DFT results

orthorhombic ordered Ge₀.₄Sn₀.₆ in No. 74
functional: r²SCAN
DOS near E_F (about ±0.2 eV): 0.071 states/eV per atom
VRH shear modulus G: 30.48 GPa
VRH Young's modulus: 76.27 GPa
ν_H: 0.251
Vickers hardness H_V from an empirical formula: 4.603 GPa
isotropic aggregate V_P: 4.074 km s⁻¹

orthorhombic AlGaNbTi in No. 47, biaxial ε_∥ = +2%, (100) plane
functional: optB86b-vdW
DOS near E_F (about ±0.2 eV): 0.522 states/eV per atom
avg. Fermi velocity v_F: 5.111 10⁵ m/s
strain energy: 4.031 meV atom⁻¹
average in-plane stress (σ_xx + σ_yy)/2 (tensile > 0): 2.277 GPa

VWCuPt in Pmmm
functional: rev-vdW-DF2
theoretical E_g: 0.00 eV

monoclinic AsBaO₈PZr in No. 8, biaxial ε_∥ = -1.6%, (001) plane
functional: PBEsol
strain energy: 2.843 meV atom⁻¹
average in-plane stress (σ_xx + σ_yy)/2 (tensile > 0): -1.864 GPa

cubic FeMn in No. 221
functional: HSE12
net magnetization: 3.75 μB per atom

trigonal BaCl₆LaNa in No. 143
functional: r²SCAN+D3(BJ)
theoretical minimum direct energy gap: 4.462 eV

tetragonal Ti₃WZn₂ in No. 123
functional: PBEsol+DMFT
theoretical E_g: 0.00 eV

Ru2NiAl3 in P4/mmm
functional: AM05
formation energy per atom: -0.66 eV per atom

IrCo4 in I4/m
functional: r²SCAN
ρ_calc: 12.05 g/cc
average distance from each atom to its closest neighbor: 2.513 Å
lattice parameter a: 5.714 Å
c: 3.612 Å
mean distance d_avg of the 12 nearest atoms from the Co site: 2.553 Å

monoclinic Ge₃O₄ in No. 14
functional: optB88-vdW
softest optical mode frequency at q = 0 (negative if unstable): 100.3 cm^-1

KSr2O6I in R-3
functional: PBEsol
total (electronic + ionic) dielectric constant: 10.2

2H-copper(I) aluminate in No. 194
functional: MGGAC
theoretical E_g: 2.29 eV